When GaZn2LiO4 (Pc) (compare: mixture) is calculated with PBEsol against the same mixture, the energy in PBEsol above the mixture of its competing phases is 1 meV per atom. When Zr3YN5 (Cm) (compare: mixture) is calculated with PBEsol against the same mixture, the energy in PBEsol above the mixture of its competing phases is 55 meV per atom.